Calculated properties

| crystal | case | functional | remark | average bond length for the stretching mode [Å] |
|---|---|---|---|---|
| clean Ru(0001) surface | band of the Ru-S stretch of S bonded to C and three Ru (the lower in wavenumber of 2 such; one mode per cell) at the reacting site after the step EtSH → SEt* + H* (EtSH dissociates at a bond to H), 1.0 nm² supercell | PBEsol | the product may have lower forms | 2.273 |